- Ir4Rh [I4/m], (110) surface, 8.5 Å film: v2-sregTM density of electronic states g(E) within roughly 0.2 eV on either side of the Fermi level 1.388 states/eV per atom